Calculated properties

According to PBE, SnInNaS<sub>4</sub> [P2/m, no. 10] has a density of 3.71 g/cm³, an E<sub>hull</sub> (compound itself excluded from the hull) of -16 meV atom⁻¹ and a cohesive energy of 3.37 eV/atom. Experimentally, SnInNaS4 (hexagonal) has a density of 3.102 g/cm³ (X-ray density).

At the r2SCAN level, GaAgTl<sub>2</sub>F<sub>6</sub> [C2/m, no. 12] shows a density of 7.32 g/cm³, an E<sub>hull</sub> (compound itself excluded from the hull) of -23 meV atom⁻¹ and a cohesive energy of 3.75 eV/atom.

At the r2SCAN+rVV10 level, RbAgPdF6 [F-43m] shows a density of 4.61 g/cm³, an E<sub>hull</sub> (compound itself excluded from the hull) of 17 meV atom⁻¹ and a cohesive energy of 3.42 eV/atom.

According to r2SCAN+rVV10, NaScS2 [R-3m] has a density of 2.76 g/cm³ and a cohesive energy of 4.91 eV/atom.

At the r2SCAN level, Co<sub>3</sub>Ni<sub>2</sub>Mg<sub>5</sub>O<sub>9</sub> [Pmm2, no. 25] shows a density of 5.24 g/cm³, an E<sub>hull</sub> (compound itself excluded from the hull) of 88 meV atom⁻¹, a cohesive energy of 5.02 eV/atom and a Fermi-level density of states of 0.08 per eV per atom.

According to r2SCAN+U, Ra2CrWO6 [I4/mmm] has a density of 8.99 g/cm³.

According to rev-vdW-DF2, SiH<sub>4</sub>O [Cc, no. 9] has a density of 1.19 g/cm³.

At the r2SCAN level, LiN [Immm, no. 71] shows a density of 1.95 g/cm³, an E<sub>hull</sub> (compound itself excluded from the hull) of -84 meV atom⁻¹, a cohesive energy of 3.57 eV/atom and a Fermi-level density of states of 0.18 per eV per atom.

At the r2SCAN level, Nb<sub>4</sub>CsO<sub>6</sub> [P4/mmm, no. 123] shows a density of 6.76 g/cm³, an E<sub>hull</sub> (compound itself excluded from the hull) of 44 meV atom⁻¹, a cohesive energy of 6.36 eV/atom and a Fermi-level density of states of 0.28 per eV per atom.

According to r2SCAN, BiHfLu [I4/mmm, no. 139] has a density of 12.39 g/cm³, an E<sub>hull</sub> (compound itself excluded from the hull) of 165 meV atom⁻¹, a cohesive energy of 4.77 eV/atom and a Fermi-level density of states of 0.80 per eV per atom.

According to PBE, LuLaO<sub>3</sub> [R-3c, no. 167] has a density of 7.97 g/cm³, an E<sub>hull</sub> (compound itself excluded from the hull) of 58 meV atom⁻¹ and a cohesive energy of 6.97 eV/atom.

According to r2SCAN, A15 ReMo<sub>3</sub> has a density of 12.66 g/cm³, an E<sub>hull</sub> (compound itself excluded from the hull) of 14 meV atom⁻¹, a cohesive energy of 6.10 eV/atom and a Fermi-level density of states of 0.74 per eV per atom.

At the r2SCAN level, Ti<sub>2</sub>AgLa<sub>5</sub>O<sub>7</sub>S<sub>5</sub> [Pnma, no. 62] shows a density of 5.42 g/cm³, an E<sub>hull</sub> (compound itself excluded from the hull) of -18 meV atom⁻¹ and a cohesive energy of 6.31 eV/atom.

According to PBE, CeZr2Si2H [P4/mmm] has a density of 5.81 g/cm³, an E<sub>hull</sub> (compound itself excluded from the hull) of 72 meV atom⁻¹, a cohesive energy of 5.39 eV/atom and a Fermi-level density of states of 1.49 per eV per atom.

At the r2SCAN+rVV10 level, EuGe [Cmcm, no. 63] shows a density of 7.27 g/cm³, a cohesive energy of 4.07 eV/atom and a Fermi-level density of states of 0.82 per eV per atom.

At the PBE level, CdI<sub>2</sub> [P4<sub>2</sub>/nmc, no. 137] shows a density of 4.19 g/cm³ and a cohesive energy of 1.74 eV/atom. Experimentally, CdI2 (CdI2 type, P-3m1) has a cohesive energy of 126 kcal/mol. Experimentally, CdI2 (α, hexagonal) has a density of 5.67 g/cm³ (303 K).

According to r2SCAN, Bi<sub>2</sub>YO<sub>4</sub>Cl [P4/mmm, no. 123] has a density of 7.52 g/cm³, an E<sub>hull</sub> (compound itself excluded from the hull) of -86 meV atom⁻¹ and a cohesive energy of 4.90 eV/atom.

According to r2SCAN, LuTmO<sub>3</sub> [R-3, no. 148] has a density of 9.49 g/cm³ and an E<sub>hull</sub> (compound itself excluded from the hull) of 45 meV atom⁻¹.

According to PBE, WNbC<sub>2</sub> [Pnma, no. 62] has a density of 11.33 g/cm³, an E<sub>hull</sub> (compound itself excluded from the hull) of 211 meV atom⁻¹, a cohesive energy of 7.92 eV/atom and a Fermi-level density of states of 0.27 per eV per atom.

At the r2SCAN+rVV10 level, Fe<sub>2</sub>S [Cmcm, no. 63] shows a density of 5.11 g/cm³, an E<sub>hull</sub> (compound itself excluded from the hull) of 156 meV atom⁻¹, a cohesive energy of 4.51 eV/atom and a Fermi-level density of states of 0.57 per eV per atom.

According to r2SCAN, Fe<sub>2</sub>Ti<sub>3</sub>H<sub>2</sub> [I4/mmm, no. 139] has a density of 5.92 g/cm³, an E<sub>hull</sub> (compound itself excluded from the hull) of 39 meV atom⁻¹, a cohesive energy of 4.33 eV/atom and a Fermi-level density of states of 0.14 per eV per atom.

According to r2SCAN, MnNa<sub>2</sub>O<sub>4</sub> [Fd-3m, no. 227] has a density of 3.21 g/cm³, an E<sub>hull</sub> (compound itself excluded from the hull) of 29 meV atom⁻¹, a cohesive energy of 4.10 eV/atom and a Fermi-level density of states of 0.22 per eV per atom.

At the PBE level, SiF<sub>4</sub> [I-43m, no. 217] shows a density of 1.76 g/cm³, an E<sub>hull</sub> (compound itself excluded from the hull) of -3150 meV atom⁻¹ and a cohesive energy of 4.99 eV/atom. In experiments on SiF4 (phase not stated), the density is 2.133 g/cm³ (90 K).

According to r2SCAN, MoPdO<sub>4</sub> [C2/c, no. 15] has a density of 5.56 g/cm³, an E<sub>hull</sub> (compound itself excluded from the hull) of 36 meV atom⁻¹ and a cohesive energy of 5.05 eV/atom.

At the PBE level, TmAu3 [Pmma] shows a density of 16.03 g/cm³, an E<sub>hull</sub> (compound itself excluded from the hull) of 24 meV atom⁻¹ and a Fermi-level density of states of 0.39 per eV per atom.

According to r2SCAN, VTi<sub>2</sub>Sb [P4<sub>2</sub>/mmc, no. 131] (nonmagnetic calculation) has a density of 6.73 g/cm³, a cohesive energy of 4.48 eV/atom and a Fermi-level density of states of 1.61 per eV per atom.

According to r2SCAN, MnSc<sub>3</sub>C<sub>4</sub> [Immm, no. 71] has a density of 4.33 g/cm³, an E<sub>hull</sub> (compound itself excluded from the hull) of -32 meV atom⁻¹, a cohesive energy of 6.28 eV/atom and a Fermi-level density of states of 0.25 per eV per atom.

At the r2SCAN+D4 level, lithium niobite (NbLiO<sub>2</sub>) shows a density of 5.79 g/cm³ and an E<sub>hull</sub> (compound itself excluded from the hull) of -121 meV atom⁻¹.

According to r2SCAN, Cs<sub>2</sub>Te [Pnma, no. 62] has a density of 4.09 g/cm³, an E<sub>hull</sub> (compound itself excluded from the hull) of -166 meV atom⁻¹ and a cohesive energy of 2.45 eV/atom. When Cs2Te (Pnma) is measured, the density is 4.3 g/cm³ (pycnometric).

According to r2SCAN, Pd5InAs [P4/mmm] has a density of 10.60 g/cm³, an E<sub>hull</sub> (compound itself excluded from the hull) of -46 meV atom⁻¹, a cohesive energy of 4.21 eV/atom and a Fermi-level density of states of 0.15 per eV per atom.

At the r2SCAN+rVV10 level, AgK<sub>3</sub>Cs<sub>2</sub>As<sub>2</sub> [R-3m, no. 166] shows a density of 3.86 g/cm³, an E<sub>hull</sub> (compound itself excluded from the hull) of 19 meV atom⁻¹ and a cohesive energy of 2.17 eV/atom.

At the r2SCAN+U level, NiSrSi<sub>2</sub>O<sub>6</sub> [C2/c, no. 15] shows a density of 4.32 g/cm³ and an E<sub>hull</sub> (compound itself excluded from the hull) of -2 meV atom⁻¹.